DFT results

When RbGeI2Br in Cm is calculated with DFT-HSE06, the theoretical minimum vertical gap between the valence and conduction bands is 0.96 eV, the theoretical band gap in the presence of spin-orbit coupling is 0.87 eV and the theoretical E$_g$^dir (with SOC) is 0.87 eV.
When KNaPuF$_6$ in P$\bar{3}$1c is calculated with DFT-HSE06, the theoretical minimum vertical gap between the valence and conduction bands is 3.97 eV.
When Cm(OH)2Cl in P21/m is calculated with DFT-HSE06, the theoretical minimum vertical gap between the valence and conduction bands is 6.49 eV and the theoretical band gap in the presence of spin-orbit coupling is 5.75 eV.
When BaCa2Si3O9 in P-1 is calculated with DFT-HSE06, the theoretical minimum vertical gap between the valence and conduction bands is 6.51 eV and the theoretical band gap in the presence of spin-orbit coupling is 6.51 eV.
We ran DFT-HSE06 on Sr$_2$(C$_2$HO$_4$)$_2$(C$_2$O$_4$)·2H$_2$O in P2$_1$/c and found that its theoretical minimum vertical gap between the valence and conduction bands is 4.71 eV and its theoretical band gap in the presence of spin-orbit coupling is 4.56 eV.
When Fr2KLaI6 in Fm-3m is calculated with DFT-HSE06, the theoretical minimum vertical gap between the valence and conduction bands is 4.40 eV, the theoretical band gap in the presence of spin-orbit coupling is 4.16 eV and the theoretical E$_g$^dir (with SOC) is 4.16 eV.
We ran DFT-HSE06 on W$_3$Se$_4$S$_2$ in P$\bar{6}$m2 and found that its theoretical minimum vertical gap between the valence and conduction bands is 1.14 eV, its theoretical band gap in the presence of spin-orbit coupling is 0.82 eV and its theoretical E$_g$^dir (with SOC) is 0.82 eV.
We ran DFT-HSE06 on In$_3$SeCl$_7$ in P3m1 and found that its theoretical minimum vertical gap between the valence and conduction bands is 3.75 eV and its theoretical band gap in the presence of spin-orbit coupling is 3.68 eV.
We ran DFT-HSE06 on Hf$_2$Ru$_3$Sb$_2$ in R3m and found that its theoretical minimum vertical gap between the valence and conduction bands is 1.19 eV, its theoretical band gap in the presence of spin-orbit coupling is 1.05 eV and its theoretical E$_g$^dir (with SOC) is 1.16 eV.
We ran DFT-HSE06 on Li$_2$FeO$_2$ in C2/m and found that its theoretical minimum vertical gap between the valence and conduction bands is 3.38 eV.
When Rb$_6$Si$_{10}$O$_{23}$ in Amm2 is calculated with DFT-HSE06, the theoretical minimum vertical gap between the valence and conduction bands is 6.17 eV and the theoretical band gap in the presence of spin-orbit coupling is 6.08 eV.
We ran r2SCAN+rVV10 on Rb2PbSbH in P21/m and found that its theoretical minimum vertical gap between the valence and conduction bands is 0.73 eV and its theoretical band gap in the presence of spin-orbit coupling is 0.57 eV.
We ran DFT-HSE06 on Na$_2$TlAcBr$_6$ in R3 and found that its theoretical minimum vertical gap between the valence and conduction bands is 4.98 eV, its theoretical band gap in the presence of spin-orbit coupling is 4.64 eV and its theoretical E$_g$^dir (with SOC) is 4.64 eV.
When In2O3 (bixbyite) is measured, the band gap is 2.9 eV (direct, dipole-forbidden). When In2O3 (cubic, Ia-3) is measured, the band gap is 2.8 eV. We ran DFT-HSE06 on In2O3 in Pnma and found that its theoretical minimum vertical gap between the valence and conduction bands is 1.74 eV and its theoretical band gap in the presence of spin-orbit coupling is 1.68 eV.
When SrLaVO$_4$ in I4mm is calculated with DFT-HSE06, the theoretical minimum vertical gap between the valence and conduction bands is 1.99 eV.
We ran DFT-HSE06 on black orthorhombic CsPbI$_3$ and found that its theoretical minimum vertical gap between the valence and conduction bands is 2.31 eV, its theoretical band gap in the presence of spin-orbit coupling is 1.18 eV and its theoretical E$_g$^dir (with SOC) is 1.18 eV.